Calculated properties

rubidium tantalum nickel arsenide (RbTaNiAs2) in I-4m2
functional: r2SCAN meta-GGA
magnetic moment per atom: 0.00 μB per atom

SrAlGeF in P3m1
functional: r2SCAN meta-GGA
magnetic moment per atom: 0.00 μB per atom

Li3Fe2Cr2O8 in C2/m
functional: r2SCAN+U
remark: the magnetic order is undecided
magnetic moment per atom: 0.00 μB per atom

beryllium hydride (BeH2) in I-43m
functional: r2SCAN meta-GGA
magnetic moment per atom: 0.00 μB per atom

strontium calcium arsenide (SrCaAs) in I4/mmm
functional: r2SCAN+rVV10
magnetic moment per atom: 0.00 μB per atom

Li-Mn-Bi compound Li2MnBi2 in Ibam
functional: r2SCAN meta-GGA
magnetic moment per atom: 0.00 μB per atom

neodymium tin sulfide (Nd2SnS5) in Pbam
functional: DFT (PBE)
remark: 4f moments left out
magnetic moment per atom: 0.00 μB per atom

Ba2HfTiSe6 in P3m1
functional: HSEsol
magnetic moment per atom: 0.00 μB per atom

iron titanium niobium oxide (FeTiNbO6) in P4_2nm
functional: r2SCAN+U
magnetic moment per atom: 0.00 μB per atom

manganese technetium oxide (MnTcO3) in R32
functional: HSE06 hybrid DFT
magnetic moment per atom: 0.00 μB per atom

TiWSi in P-62m
functional: r2SCAN meta-GGA
magnetic moment per atom: 0.00 μB per atom

Li-Mn-Sn compound LiMn6Sn6 in P6/mmm
functional: r2SCAN meta-GGA
magnetic moment per atom: 0.00 μB per atom